Computed values

Q: What does DFT-HSE06 give for diffusion of Al-site La via Al vacancies in B3 AlAs (path: the lowest for long-range travel, charge -3) (remark: not checked against measurements)?
A: The diffusion energy barrier is 2.43 eV, the activation volume for migration (positive when the barrier increases with pressure) is -6.2 Å³, the dE_m/dε for in-plane biaxial strain, (001) plane (ε > 0 in tension, min. over orientations) is -27 meV/%, the maximum ∂E_m/∂ε_biax over orientations, (001) plane, tensile strain positive is 106 meV/%, the smallest signed change in migration barrier per unit tensile strain over all orientations, uniaxial stress along [110] is -46 meV/% and the maximum strain derivative of the migration barrier over orientations, uniaxial stress along [110] (tensile strain positive) is 112 meV/%.